A Cr$_{\mathrm{Ga}}$ center in β-gallium(III) oxide (charge +2, spin 1/2, on the Ga site with 4 O at a mean 1.84 Å, about Cs symmetry, nucleus: O with 1 Cr at 1.71 Å and 2 Ga at 1.92 to 2.13 Å, 1.71 Å from the atom with the most spin, mean of 2 alike) was studied in DD-PBE0 on HSE06 geometries, where its ¹⁷O isotropic hyperfine coupling constant equals 4.85 MHz, its uniaxial hyperfine constant b of the oxygen-17 nucleus (A∥ = a + 2b) equals -10.0 MHz and its atomic spin population (Voronoi partitioning) equals -0.003 electrons.

Within r2SCAN, an In atom (bonded to 5 O at 2.10 to 2.15 Å) in amorphous In-Ga-Zn-O (In:Ga:Zn = 2:2:1) (quenched, defect-free, sample ID 4) (remark: such values missed their lab check, which had only other elements; a learned potential made the glass) is found to have a ¹¹⁵In NQCC (C_Q) of 235 MHz and a quadrupole asymmetry parameter η of 0.61.

Within r2SCAN with semicore states, an O atom (bonded to 1 Ga and 3 Zn at 1.88 to 2.04 Å) in amorphous InGaZnO4 of low density (5.53 g/cm³) (defect-free, quenched sample 8) (remark: such values missed their lab check; a learned potential made the glass) is found to have a C_Q (e²qQ/h) of ¹⁷O of -2.02 MHz.

HCHO* ⟶ HCO* + H* at the Ni-terminated (100) facet of δ-phase Ni$_2$Si (lattice constants b < a < c) was studied in rev-vdW-DF2 (remark: this method missed its lab check), where its activation energy from the adsorbed reactant equals 0.28 eV and its energy of the activated complex relative to the reactant in the gas phase equals -0.80 eV.

Within HSE06 ΔSCF on r2SCAN+rVV10 geometries, a surface Hf atom (bonded to 6 O; 0.8 Å below the adsorbate-free surface's top heavy atom) beside intact adsorbed pyridine on HfO$_2$(001) (monoclinic, clean surface) (surface coverage 0.95 nm⁻²) (remark: its lab check passed, but had no case like this; the surface is metastable, as it has a lower form; a bond of the surface opens; less sure for a transition metal in a compound) is found to have a ΔBE(Hf 4f7/2) vs. the substrate peak of -0.21 eV.

An In atom (neighbours O at 2.13, 2.14, 2.14, 2.15, 2.21 and 2.42 Å; nearest metal Ga at 2.93 Å; 4.98 Å from the defect) at an O vacancy (charge +1; the missing O was bonded to 1 In and 2 Ga; nearest metals Ga at 1.7 Å, In at 1.9 Å, Ga at 2.5 Å, Ga at 3.3 Å and In at 3.4 Å) in amorphous In-Ga oxide (In:Ga = 1:1) was studied in r2SCAN (remark: a learned potential made the glass; this form is never the stable one in HSE06), where its local s spin magnetization inside the PAW sphere equals 0.002 electrons, its α minus β p-electron population in the atom's PAW sphere equals 0.001 electrons and its d contribution to the atomic spin moment inside the PAW sphere equals 0.001 electrons.

Within scalar-relativistic r2SCAN, the tin–platinum neutral-atom pair in isolation (lowest electronic state found, unrestricted calculation) is found to have an expectation value of the S² operator with the atoms 0.9 Å apart of 2.01, an expectation value of the S² operator with the atoms 1 Å apart of 2.01, an expectation value of the S² operator with the atoms 1.1 Å apart of 2.01, an expectation value of the S² operator with the atoms 1.2 Å apart of 2.01, an expectation value of the S² operator with the atoms 1.3 Å apart of 2.03 and an expectation value of the S² operator with the atoms 1.4 Å apart of 2.01.

Within r2SCAN+rVV10, the etch step (*O)SiF3 + H2O(g) → *OH + SiF3(OH)(g) (H2O breaking the last Si-O back bond; once the site has reacted with 2 HF) on amorphous SiO$_2$ slab with an areal density of 4.1 OH per nm² (initial bond lengths at one Si site: Si–F 1.56, 1.57, 1.57 Å, Si–O 1.60 Å, cell area 1.45 nm²) (remark: one patch of a glass that a learned potential made; one site of one small amorphous model; the surface is metastable, as it has a lower form) is found to have an O-H distance of the newly formed bond in the product of 0.97 angstrom.

O-deficient, Gd-doped monoclinic ZrO$_2$ (P21/c), 12.5% of cation sites holding Gd and 3.12% of O sites empty for charge neutrality (fully relaxed Zr$_{28}$Gd$_4$O$_{62}$ supercell, one special quasi-random structure) was studied in HSE06 on r2SCAN+rVV10 geometries (remark: not checked against measurements; a more distorted form of the stress-free polar phase is lower; 4f levels left out), where its top of the occupied states relative to that of the polar Pca2_1 phase, anion-aligned equals -0.05 eV and its E$_{CBM}$ − E$_{CBM}$(polar Pca21 phase), aligned at the anions equals 0.03 eV.

the reaction SiHN(CH3)2* → SiN(CH3)2* + H* on Si-terminated ZrSi2(021) (axes c < a < b) was studied in rev-vdW-DF2, where its Si–H distance in the transition state, breaking bond equals 2.05 angstrom, its TS imaginary mode frequency with a frozen slab (absolute value) equals 692 1/cm, its net QTAIM charge on the adsorbate in the transition state equals -0.40 e and its zero-point vibrational energy correction to the forward reaction barrier equals -0.09 eV.

Within LAK ΔSCF on r2SCAN geometries, an O atom (neighbours Ga at 1.97 Å (which has 5 O), Zn at 2.12 Å (5 O), In at 2.19 Å (5 O), In at 2.23 Å (6 O)) in amorphous In-Ga-Zn-O (In:Ga:Zn = 4:1:1) (quenched, defect-free, sample ID 4) (remark: not checked against measurements; a learned potential made the glass) is found to have an O 1s core-level shift (CLS) from the mean O binding energy in the pristine film of 0.11 eV.

Within r2SCAN+rVV10, H$_2$O adsorbed on the clean W(110) surface (molecularly adsorbed at 0.88 per nm²) is found to have a substrate deformation energy E$_{def}$,sub of 0.08 eV, an E(adsorbate in adsorbed geometry) − E(relaxed free adsorbate) of 0.01 eV, an E$_{int}$ between the deformed adsorbate and surface of -0.95 eV, a nonlocal correlation contribution to the adsorption energy (dispersion) of -0.15 eV, a change in zero-point energy upon adsorption of 0.08 eV and a highest harmonic vibrational frequency of the adsorbate of 3753 1/cm.

Within ωB97M-V//ωB97X-D3(BJ), gaseous ZnEt(CF3) (name: ethyl(trifluoromethyl)zinc) is found to have an E(cation//cation) − E(cation//neutral) of -0.65 eV.

B at the Σ3(111)[1$\bar{1}$0] coherent twin boundary in fcc Cu (interstitial dopant, areal concentration 1.51×10¹⁸ m⁻²) was studied in LAK + Landauer transport (remark: the same calculation in r2SCAN missed its lab check on pure metals' clean boundaries; the solute hardly binds there; the solute's site lies off the boundary plane; may not be converged), where its solute-induced increase in specific grain boundary resistance equals 0.107 fΩ m², its resistance-area product equals 0.133 fΩ m², its R̄ equals 12.9 % and its conductance per area from the Landauer formula equals 0.9722 ×10¹⁵ S/m².

Within PBEsol on r2SCAN geometries, S_Si at the (0001) stacking fault in tantalum disilicide (space group P6$_2$22, No. 180) (displacement vector 1/6[2$\bar{1}$$\bar{1}$0]) (remark: not checked against measurements) is found to have an E$_{seg}$ at the site nearest the fault plane, negative for binding of -0.249 eV and a ΔE$_{seg}$ (most favorable site near the fault, negative = segregation favored) of -0.433 eV.

La-substituted polar orthorhombic Hf$_{0.5}$Zr$_{0.5}$O$_2$ with La on 6.25% of cation sites and 1.56% of the O sites vacant to compensate it (Hf$_{15}$Zr$_{15}$La$_2$O$_{63}$ SQS (one configuration), (111) film strained biaxially by +1%, collective polarization reversal, anions crossing the cation planes, Pbcm-mediated) was studied in r2SCAN (remark: not checked against measurements), where its energy barrier for polarization reversal equals 151.5 meV per formula unit, its end-point energy difference of the switching path (final minus initial) at fixed dopant arrangement equals 2.9 meV per formula unit and its P$_s$ = ΔP/2 along the c axis equals 68.3 μC/cm².

Within ωB97M-V//ωB97X-D3(BJ), the gas-phase DI channel e⁻ + SbO$_2$Cl → 2e⁻ + SbO$_2$⁺ + Cl (remark: not checked against measurements; unsure, as CCSD(T) disagrees; a ground state's spin is unsure) is found to have a minimum energy thermochemically required for the reaction at 0 K of 12.46 eV.

Within DD-r2SCAN, a Rh$_{\mathrm{i}}$ center in corundum (aluminum oxide) (spin state with total moment 0 μB for defect charge +3 and 1 μB for defect charge +2, metastable form of the defect at charge +3) (remark: such values missed their lab check) is found to have a full width at half maximum of the emission band at 0 K for electron capture at charge +3 of 0.85 eV and an emission FWHM at 0 K for hole capture in charge state +2 of 0.84 eV.

gaseous YCl2(CO) (name: carbonyldichloroyttrium) was studied in ωB97M-V//ωB97X-D3(BJ) (remark: not checked against measurements), where its adiabatic ionization energy (AIE) equals 6.48 eV.

Within harmonic transition-state theory on r2SCAN+rVV10//rev-vdW-DF2, conversion of the ring species cyclo[C(CH$_3$)CH$_2$CH$_2$CH$_2$CH$_2$]* to cyclo[C(CH$_3$)CH$_2$CH$_2$CH$_2$CH]* with release of H* onto Rh(211) (remark: the same calculation in rev-vdW-DF2 missed its lab check on barriers; the slab's lower magnetic state isn't used) is found to have a decadic logarithm of the forward rate coefficient in s⁻¹ at 200 °C of 13.0, a decadic logarithm of the forward rate coefficient in s⁻¹ at 300 °C of 13.1, a decadic logarithm of the forward rate coefficient in s⁻¹ at 400 °C of 13.1 and a log₁₀(k_−1/s⁻¹), reverse step, per site with θ = 1 for each reacting adsorbate, T = 300 °C of 6.0.

CoH(PF$_3$)$_4$ adsorbed on the Si-precovered (15.4 nm⁻²), Co/Si-terminated (100) surface of CoSi (cell cross-section 1.56 nm^2) was studied in rev-vdW-DF2 (remark: the layer is metastable), where its net charge of the adsorbed species by Bader analysis equals -0.20 e, its work function change upon adsorption, ΔΦ equals 0.09 eV and its highest harmonic wavenumber of the adsorbate equals 1655 1/cm.

Within r2SCAN+rVV10, the reaction SiHCl3 → SiHCl2* + Cl* (opening one of the surface's Si-Ge bonds) on Cl-terminated Si$_{0.5}$Ge$_{0.5}$(100)-(2×1) (one Cl per dimer atom) (simulation cell cross-section 1.22 nm²) (remark: one random arrangement of the alloy) is found to have a product-state length of the newly formed Si–Ge bond of 2.43 angstrom and a product-state length of the newly formed Cl–Si bond of 2.07 angstrom.

Within LC-ωPBE-D3(BJ)/SMD//B3LYP-D4, Si–N bond cleavage by F⁻ in the silicon nitride cluster model Si(NHSiH$_3$)$_2$F-NHSiH$_3$ in aqueous solution (explicit solvation by 3 further H2O, 1 mol dm⁻³ etchant, by an associative mechanism) (remark: this method missed its lab check; the change with temperature is unreliable; ωB97M-V's Si-N barriers are far below those from measured etch rates) is found to have a per-bond log10 TST rate (rate in s⁻¹) for 1 M etchant at T = 80 °C of -2.1.

Within r2SCAN+rVV10 with PBEsol's Born charges and ε∞, the 8-formula-unit CaTiO$_3$ perovskite supercell with 2 La substituted for Ca and 2 Al for Ti (monodomain at 0 K and constant strain, one unstressed quasi-random configuration, SG P1, pseudocubic lattice parameters a ≤ b ≤ c) (remark: this method missed its lab check; the perovskite cell's tilts and polarity may come from its cation order; the cell is polar, so this may be a frozen ferroelectric's response; r2SCAN+rVV10 overestimates undoped CaTiO3's permittivity) is found to have a mean static dielectric constant ε$_0$ of 87.2, a static dielectric tensor component ε$_{aa}$ of 90.6, a b-axis static k value of 84.7 and a static k value in the c direction of 86.4.

A C atom (bonded to 3 H and In; one of 3 alike) of intact adsorbed InMe3 on (2×1)-reconstructed Si(100) surface with one Si–NH$_2$ and one Si–H per dimer, all Si–NH$_2$ on the same side of the row (surface coverage 0.85 nm⁻²) was studied in HSE06 ΔSCF on r2SCAN+rVV10 geometries (remark: its lab check passed, but had no case like this), where its carbon 1s ionisation energy referred to the adsorbate-free surface's vacuum level after calibration against a single measured line equals 287.38 eV.

polar orthorhombic (Pca21) ZrO2 with Sc on 3.12% of the cation sites and Cl on 1.56% of the anion sites (stress-free, one quasi-random Zr31ScO63Cl cell) was studied in LDA (remark: not checked against measurements), where its Hill-averaged bulk modulus equals 216 GPa and its shear modulus G (VRH) equals 107 GPa.

Within harmonic transition-state theory on optB88-vdW//rev-vdW-DF2, the reaction Ru(CH2CHCHCH2)(PhEt)* → Ru(CH2CHCHCH)(PhEt)* + H* on Ru(0001) precovered with 3.8 NH per nm² (1.59 nm² cell, PhEt: ethylbenzene) (remark: the same calculation in rev-vdW-DF2 missed its lab check on clean surfaces' barriers; may be too fast, as any rise to the separated fragments isn't counted) is found to have a decadic logarithm of the forward rate coefficient in s⁻¹ at 200 °C of 8.5, a decadic logarithm of the forward rate coefficient in s⁻¹ at 300 °C of 9.2, a decadic logarithm of the forward rate coefficient in s⁻¹ at 400 °C of 9.7 and a base-10 logarithm of the reaction probability per incident gas molecule at 300 °C, if not blocked by the layer of 0.0.

Within optB88-vdW//rev-vdW-DF2, the reaction Mo(CH2CHCH2)Cp(CO)2* + O* → Mo(CH2CHCH2)Cp(CO)* + CO2* on Mo(110) (remark: this method puts whole depositions too far uphill) is found to have a reaction energy at infinite separation of the adsorbed species of 1.41 eV.

the gas-phase ligand exchange Pt(CH3)2(cod) + AlCl3 → Pt(CH3)(cod)Cl + Al(CH3)Cl2 (cod: 1,5-cyclooctadiene) was studied in ωB97M-V//ωB97X-D3(BJ) (remark: not checked against measurements; the saddle lies below the separated products; part of the path wasn't followed, so the barrier may be higher), where its relative enthalpy ΔH of the singlet TS at 298 K (separated reactants as zero) equals -67.0 kJ mol⁻¹.

gaseous Ru(O2CH)2 (name: bis(formato)ruthenium) was studied in ωB97M-V//ωB97X-D3(BJ), where its multiplicity of the electronic ground state equals 3.

Within harmonic transition-state theory on optB88-vdW//rev-vdW-DF2, the surface reaction CoCl$_2$* + SiI$_3$* ⟶ CoCl* + SiClI$_3$* on the Si-terminated CoSi$_2$(111) slab (remark: the same calculation in rev-vdW-DF2 missed its lab check on barriers; further bonds break past the saddle) is found to have a 200 °C forward rate constant per site at unit coverages, log10(k/s⁻¹) of 4.3, a 300 °C forward rate constant per site at unit coverages, log10(k/s⁻¹) of 5.8, a 400 °C forward rate constant per site at unit coverages, log10(k/s⁻¹) of 6.9 and a log₁₀(k_−1/s⁻¹), reverse step, per site with θ = 1 for each reacting adsorbate, T = 300 °C of 12.8.

Within r2SCAN+rVV10, thiophene adsorbed on Co(0001), with a full layer of H in fcc hollows (coverage 1.19 per nm², reacted: C4H6S (with H2 from the surface, on Co)) (remark: not checked against measurements; other products may be lower) is found to have an adsorption energy with surface reaction, referenced to the gas-phase molecule (exothermic negative) of -0.87 eV.